| formula | system | theory | remark | initial-state zinc 1s core-electron binding energy minus its mean value in the film without defects [eV] | Zn 1s binding energy shift in the initial-state approximation, relative to the same atom without the defect [eV] |
|---|---|---|---|---|---|
| amorphous In-Zn mixed oxide with a molar In-to-Zn ratio of 1:2 | Zn atom (bonded to 3 O; to 4 O without the defect; 2.07 Å from the defect) at an O vacancy (charge +2; the missing O was bonded to 3 Zn; nearest metals Zn at 2.1 Å, Zn at 2.2 Å, Zn at 2.8 Å, Zn at 2.8 Å and Zn at 3.2 Å) | DFT-r2SCAN | not checked against measurements; a learned potential made the glass; without the cell's charged background, about 0.2 eV higher per unit of positive charge; with the core hole its sign may differ | 1.02 | 1.10 |